First-principles data

DFT (PBEsol) run on Al2ZnCu4Ti (No. 123) finished: bulk modulus = 138 GPa
PET-OMat-S (machine-learned potential) run on GaAlBa4Te8 (No. 6) finished: bulk modulus = 24 GPa
r2SCANh run on FrNa2AsS4 (I-42m), +1.5% biaxial strain in the (100) plane finished: calculated smallest direct gap = 3.224 eV
optB86b-vdW run on MoVS2Se2 (P3m1), at 4 GPa finished: volume = 17.5 Å³/atom
r2SCAN meta-GGA run on Al2Ga3As4Sb (No. 160) (remark: doubtful: the gap is so narrow that the bands may be inverted) finished: mean electron effective mass = 0.06 m_e
LAK run on Pt2InSn (P4/mmm) finished: density of states within about 0.2 eV of the Fermi level = 0.318 states/eV per atom, mean Fermi velocity = 8.985 10⁵ m/s
HSE06 hybrid DFT run on GeSi7C2 (No. 160), under biaxial strain of -1% in the (0001) plane finished: calculated band gap = 0.00 eV
DFT (PBEsol) run on In3Rh2Sc3 (No. 189) finished: elastic constant C33 = 128.9 GPa, elastic constant C44 = 51.76 GPa, Poisson's ratio (Hill average) = 0.312, longitudinal speed of sound in a polycrystal = 4.674 km/s, transverse speed of sound in a polycrystal = 2.445 km/s, elastic Debye temperature = 304.1 K
HSE06 hybrid DFT run on rock-salt InN finished: calculated band gap = 0.94 eV; vs observed: InN (P63mc): band gap 0.7 eV (approximate)
rSCAN run on RuW2Nb2C5 (No. 156) finished: volume = 10.7 Å³/atom
DFT (PBEsol) run on CuLuSi (No. 194) (remark: without LO-TO splitting) finished: highest zone-center phonon frequency = 354 cm-1
DFT (PBEsol) run on TcCsRb2O4 (No. 82) finished: shear modulus (Hill average) = 9.58 GPa, Young's modulus (Hill average) = 25.75 GPa, elastic constant C11 = 61.64 GPa, elastic constant C12 = 22.71 GPa, elastic constant C13 = 23.50 GPa